{"formula": "tetragonal V-Pt compound V7Pt", "sg": "I4/mmm", "xc": "MEAM (force field)", "C44 [GPa]": 64.00, "ν (Hill average)": 0.339, "vL (polycrystal) [km s⁻¹]": 5.594, "vt (polycrystal) [km s⁻¹]": 2.758, "elastic Debye temperature θD [K]": 382.1}
{"formula": "Mg3CdHgSeTe4", "sg": "Cm", "xc": "DFT (r2SCAN)", "vt (polycrystal) [km s⁻¹]": 1.686, "elastic Debye temperature θD [K]": 175.8}
{"formula": "tetragonal Rh-Ni compound Rh3Ni(100) surface", "sg": "I4/mmm", "case": "3.7 Å film", "xc": "DFT (r2SCAN)", "remark": "doubtful", "vacuum work function [eV]": 4.7}
{"formula": "V6RuPd", "sg": "Pm-3", "case": "neutral Pd-on-Ru antisite, 32-atom cell", "xc": "DFT (r2SCAN)", "avg. 1NN radial relaxation around the defect (+ outward, − inward) [angstrom]": 0.033, "displacement d_max of the most displaced host atom [angstrom]": 0.036}
{"formula": "monoclinic Nb-W compound Nb4W3(010) surface", "sg": "Cm", "case": "4.8 Å film", "xc": "DFT (PBEsol)", "calculated E_gap [eV]": 0.0}
{"formula": "rhombohedral tungsten diboride(10-11) surface", "sg": "R-3m", "case": "12.3 Å film", "xc": "PET-OMat-S (machine-learned potential)", "surface energy σ [J/m^2]": 2.8}
{"formula": "orthorhombic C2N2H5Cl", "sg": "Cmc21", "case": "two-dimensional (2D) nanosheet, 3 layers", "xc": "HSE06+D3", "remark": "doubtful", "E_vac − E_CBM [eV]": 3.5}
{"formula": "tetragonal SbVO4", "sg": "I41/a", "xc": "r²SCAN+rVV10", "E_form [eV/atom]": -2.0}
{"formula": "rhombohedral Sc-Pd-Al compound Sc4Pd2Al", "sg": "R-3m", "case": "neutral native Al interstitial (Al_i), 28-atom cell", "xc": "DFT (r2SCAN)", "displacement d_max of the most displaced host atom [angstrom]": 3.083}
{"formula": "Co5Al6", "sg": "C2/m", "case": "Ni substituting for Co (14-fold site), 1 in 15", "xc": "DFT (r2SCAN)", "D(E) averaged from about 0.4 eV below to about 0.4 eV above EF [states/eV per atom]": 0.405}
{"formula": "hexagonal La3CSb(10-10) surface", "sg": "P63/mmc", "case": "6.0 Å film", "xc": "hybrid DFT (HSE06)", "vacuum work function [eV]": 2.9}
{"formula": "ZnPbTi4N2", "sg": "P-6m2", "xc": "rVV10", "D(E) averaged from about 0.4 eV below to about 0.4 eV above EF [states/eV per atom]": 0.631}
{"formula": "tetragonal GaAl3N4 (gallium aluminum nitride)", "sg": "P-4m2", "case": "neutral vacant Al site (Va_Al) (site 1 of 2), 32-atom cell, from the pure elements", "xc": "DFT (PBEsol)", "remark": "doubtful", "E_f [eV]": 9.2}
{"formula": "cubic Zr-Co-Cu compound ZrCo4Cu", "sg": "F-43m", "case": "Cd substitutional on Cu (Cd_Cu), 1 in 4", "xc": "DFT (r2SCAN)", "cell parameter a [angstrom]": 6.780, "average distance from the dopant site to its 16 nearest neighbors [angstrom]": 2.889, "relative change in mean atomic volume [%]": 2.004}
{"formula": "Ga5Al3As6Sb2", "sg": "Pm", "case": "Sn substituting for Sb (next to 1 Al and 3 Ga), 1 in 4", "xc": "PET-OMAD-S (machine-learned potential)", "substitution energy E_sub [eV]": 0.8}
{"formula": "Pb3Ga3Ge2SbO14", "sg": "P321", "case": "Cu substituting for Pb, 1 in 6", "xc": "hybrid DFT (HSE06)", "remark": "doubtful: it includes the strain energy of another functional's geometry", "substitution energy E_sub [eV]": 2.0}
{"formula": "monoclinic AlSrSiN3", "sg": "P21", "case": "neutral vacant Si site (Va_Si), 48-atom cell", "xc": "DFT (r2SCAN)", "avg. 1NN radial relaxation around the defect (+ outward, − inward) [angstrom]": 0.266, "displacement d_max of the most displaced host atom [angstrom]": 0.461}
{"formula": "Co2HfCSi", "sg": "Cmcm", "case": "neutral C interstitial, 30-atom cell", "xc": "DFT (PBEsol)", "D(E) averaged from about 0.4 eV below to about 0.4 eV above EF [states/eV per atom]": 0.651}
{"formula": "monoclinic Ba2Ti3Se8 (barium titanium selenide)", "sg": "C2/m", "xc": "DFT (r2SCAN)", "remark": "doubtful", "hole eff. mass (directional harmonic avg.) [m_e]": 0.496}
{"formula": "K7TaAs4", "sg": "Pmn21", "case": "neutral K vacancy (9-fold site), 24-atom cell", "xc": "DFT (r2SCAN)", "M_tot per cell [μB]": 1, "maximum site-projected spin moment [μB]": 0.181}
{"formula": "YPtZnAl2", "sg": "I4mm", "case": "neutral Al-on-Pt antisite, 25-atom cell, from the pure elements", "xc": "r²SCAN+SOC", "E_f [eV]": 1.9}
{"formula": "Ru2As3P", "sg": "Pm", "xc": "DFT (PBEsol)", "remark": "doubtful: the k-points may have missed a band edge, or a crossing of bands", "calculated maximum bandgap in the neighbourhood of the Fermi energy [eV]": 0.404, "calculated energy separation between the highest filled and lowest empty states [eV]": 0.404}
{"formula": "cubic Ir-In compound Ir3In7", "sg": "Im-3m", "case": "Cu substitutional on Ir (Cu_Ir), 1 in 12", "xc": "r²SCAN+rVV10", "remark": "doubtful: the k-mesh, or the interpolation on it, may be too coarse", "substitution energy E_sub [eV]": -0.1}
{"formula": "ZrPd2In", "sg": "P4/mmm", "case": "(110) surface, 7.2 Å film", "xc": "DFT (r2SCAN)", "surface energy σ [J/m^2]": 1.1}